r2SCAN on r2SCAN+rVV10 geometries run on amorphous ZrSiO4 network, reaction Zr-O + H2O → Zr-OH + H-O of one molecule with one Zr-O bond, for cleavage of one 2.09 Å bond selected for a low transition-state energy, where the attacked Zr has 5 O neighbors and the departing O has 3 Zr neighbors, with angles of 98° and 149° to the bond at that O (remark: not checked against measurements; a learned potential made the glass; other bonds change too; the search is unsure in glasses with a metal) finished: energy of the pre-reaction complex relative to the gas-phase molecule and the bare glass = -1.15 eV
PBE0-D3(BJ) on r2SCAN+rVV10 geometries run on borophosphosilicate glass with a 3:2:14 molar ratio of boron to phosphorus to silicon (model composition Si28B6P4O75), reaction P=O + H2O → P(OH)-OH of one molecule with one P=O bond, single site picked for low TS energy, d(P=O) = 1.46 Å, attacked P coordination 4 O, double-bond O coordination 1 P (remark: not checked against measurements; the glass is a bond-switching model) finished: energy of the pre-reaction complex relative to the gas-phase molecule and the bare glass = -0.07 eV
rev-vdW-DF2 on r2SCAN+rVV10 geometries run on amorphous Si36F8O68 representing fluorosilicate glass (SiOF) with 7 at.% F, reaction Si-F + HF → Si-F + HF of one molecule with one Si-F bond, for one typical Si–F bond of length 1.59 Å, with Si bound to 1 F and 3 O and the departing F bound to 1 Si (remark: not checked against measurements; the glass is a bond-switching model) finished: energy of the pre-reaction complex relative to the gas-phase molecule and the bare glass = -0.44 eV
PBE0-D3(BJ) on r2SCAN+rVV10 geometries run on porous organosilicate glass (SiCOH) with a CH3:Si ratio of 2:3 (Si27C18O45H54 model), reaction Si-O + H2 → Si-H + H-O of one molecule with one Si-O bond, site selected as typical, Si–O distance 1.62 Å, first shell of 3 O and 1 C for the attacked Si and 2 Si for the leaving O, Si–O–Si = 139° (remark: not checked against measurements; the glass is a bond-switching model) finished: energy of the pre-reaction complex relative to the gas-phase molecule and the bare glass = -0.11 eV
r2SCAN on r2SCAN+rVV10 geometries run on amorphous Si36O75H6 cell representing SiO2 with one OH per six silicon atoms, reaction Si-OH + H2 → Si-H + H2O of one molecule with one Si-OH bond, attack at Si in 4-fold O coordination, leaving O attached to 1 H and 1 Si with a bond angle of 118°, at one 1.62 Å bond selected for a low-energy TS (remark: not checked against measurements; the glass is a bond-switching model) finished: energy of the pre-reaction complex relative to the gas-phase molecule and the bare glass = 0.11 eV
r2SCAN+rVV10 run on amorphous SiCN:H with a hydrogen content of 39 at.% (simulation cell Si36N22C28H54), reaction Si-N + H2O → Si-OH + H-N of one molecule with one Si-N bond, one bond chosen as representative, 1.72 Å long, coordination 4 N at the attacked Si and 3 Si at the leaving N, angles to the bond at that N 120° and 127° (remark: not checked against measurements; the glass is a bond-switching model) finished: energy of the pre-reaction complex relative to the gas-phase molecule and the bare glass = -0.39 eV
r2SCAN on r2SCAN+rVV10 geometries run on amorphous SiC:H with a hydrogen content of 42 at.% (simulation cell Si40C44H60), reaction Si-C + H2O → Si-OH + H-C of one molecule with one Si-C bond, for cleavage of one typical Si–C bond of length 1.9 Å, Si center bound to 4 C, departing C bound to 2 H and 2 Si, angles at C of 106°, 108° and 109° to the bond (remark: not checked against measurements; the glass is a bond-switching model) finished: energy of the pre-reaction complex relative to the gas-phase molecule and the bare glass = -0.07 eV
r2SCAN+rVV10 run on organosilicate glass (SiCOH) with one methyl group to three Si (modelled as Si30C10O55H30), reaction Si-O + HCl → Si-Cl + H-O of one molecule with one Si-O bond, at one 1.62 Å bond picked for a low transition state, with the attacked Si bonded to 4 O, and the leaving O to 2 Si at an angle of 122° to the bond (remark: not checked against measurements; the glass is a bond-switching model) finished: energy of the pre-reaction complex relative to the gas-phase molecule and the bare glass = -0.40 eV
r2SCAN+rVV10 run on Si-rich a-SiN:H with 13 at.% H (Si52N56H16 model), reaction Si-H + HF → Si-F + H2 of one molecule with one Si-H bond, at one 1.48 Å bond picked as typical, with the attacked Si bonded to 1 H, 2 N and 1 Si, and the leaving H to 1 Si (remark: not checked against measurements; the glass is a bond-switching model) finished: energy of the pre-reaction complex relative to the gas-phase molecule and the bare glass = -0.80 eV
r2SCAN on r2SCAN+rVV10 geometries run on SiBCN glass (H atomic fraction 8%, model stoichiometry Si28B24N54C8H10), reaction B-N + H2 → B-H + H-N of one molecule with one B-N bond, one typical site, d(B–N) = 1.46 Å, attacked B bound to 2 N + 1 C, leaving N to 2 B + 1 Si, ∠(attacked–leaving–neighbor) = 113°, 137° (remark: not checked against measurements; the glass is a bond-switching model; this glass's gap and easiest reactions may be those of defects) finished: energy of the pre-reaction complex relative to the gas-phase molecule and the bare glass = -0.06 eV
r2SCAN+rVV10 run on amorphous CaMgSi2O6 network, reaction Ca-O + H2O → Ca-OH + H-O of one molecule with one Ca-O bond, at one representative 2.27 Å Ca–O bond, attacked Ca coordinated by 6 O, leaving O by 1 Si and 2 Ca at 117° and 135° to that bond (remark: not checked against measurements; a learned potential made the glass; other bonds change too; the search is unsure in glasses with a metal) finished: energy of the pre-reaction complex relative to the gas-phase molecule and the bare glass = -0.74 eV
PBE0-D3(BJ) on r2SCAN+rVV10 geometries run on amorphous Si2N2O, reaction Si-N + H2 → Si-H + H-N of one molecule with one Si-N bond, at one 1.88 Å bond picked for a low transition state and for a low product, with the attacked Si bonded to 4 N, and the leaving N to 3 Si at angles of 89° and 156° to the bond (remark: not checked against measurements; a learned potential made the glass) finished: energy of the pre-reaction complex relative to the gas-phase molecule and the bare glass = 0.43 eV